Calculated properties

## Ba2IrPtIn4(001) surface (space group No. 38), Ba-terminated, with 2 In and Ir beneath
r2SCAN results
work function: 2.2 eV

## Fe2B7(100) surface (space group No. 55), Fe-terminated, with 3 B beneath
r2SCAN results
moment within spheres of topmost atoms (Fe): 1.82 μB

## HfTiO4 (space group No. 88), substitutional niobium on the hafnium site
HSE06 results
remark: further charges may be stable
transition level above valence band (+1/0): 3.34 eV
transition level below conduction band (+1/0): 1.62 eV

## TiO2-II (space group No. 60), substitutional fluorine on the oxygen site, defect formation energy minimized over growth conditions
r²SCAN with HSE06 band edges results
remark: further charges may be stable
formation energy with Fermi level in mid gap: -1.25 eV

## TiCoPtZn(100) surface (space group No. 216), terminated by a half layer of CoPt, with TiZn beneath
r2SCAN results
work function: 4.3 eV

## monoclinic ZrO2 (space group No. 14), substitutional niobium on the zirconium site next to a missing zirconium atom
r2SCAN results
remark: the host may rearrange around Nb_Zr–v_Zr(0); the host may rearrange around v_Zr(-1); v_Zr can rearrange into a lower defect
binding energy (positive if they attract) (Nb_Zr(+1) + v_Zr(-1) → Nb_Zr–v_Zr(0)): 0.53 eV

## Si2N2O (space group Cmc21), P on Si's site next to interstitial H
r2SCAN results
remark: P_Si–H_i(+2) is lower with its parts further apart
binding energy (positive if they attract) (P_Si(+1) + H_i(+1) → P_Si–H_i(+2)): -1.00 eV

## YCu4Al8 (space group No. 139), Al_Cu–Cu_Al double antisite, charge: 0
r2SCAN results
energy to exchange two nearby atoms: 0.49 eV

## HfZrO4, Fe migration by the interstitial mechanism, ordered ferroelectric, charge +3, unpaired electrons: 1
RPA+ on r²SCAN's orbitals results
remark: If the spin changes on the way, to 3 unpaired electrons, the barrier in r2SCAN in the smaller cell could be as low as 2.37 eV; If the spin changes on the way, to 5 unpaired electrons, the barrier in r2SCAN could be as low as 2.23 eV; If the spin changes on the way, to 5 unpaired electrons, the barrier in HSE06 could be as low as 2.06 eV; this method missed its lab check
migration barrier (along [1 0 0]): 3.34 eV

## Fe2TiO5(11-2) surface (space group No. 15), O-terminated, with O beneath, from the bulk band edges
HSE06 results
ionization energy: 8.1 eV

## Ba4SrF10 (space group I4/m), (312) surface, ending in Ba4SrF10 over Ba4SrF10
r2SCAN results
outer atoms move out from slab middle (F): -0.07 Å
outer atoms move out from slab middle (Ba): -0.11 Å
outer atoms move out from slab middle (Sr): -0.29 Å

## Sr2ZnO3 (space group No. 62), interstitial zinc
r²SCAN with HSE06 band edges results
remark: further charges may be stable
transition level above valence band (+2/+1): 3.31 eV
transition level below conduction band (+2/+1): 0.99 eV
transition level above valence band (+1/0): 3.64 eV
transition level below conduction band (+1/0): 0.66 eV